Computed values

Calculations on N at the asymmetric 52.2° grain boundary (3 -4 0)/(2 -11 10) (Σ75) in bcc Mo (lowest arrangement found, 2.69 solute atoms per nm²) with PBEsol (remark: not checked against measurements) yield a segregation energy from its most stable site in bulk Mo, mean per solute atom (negative if bound) of -2.04 eV.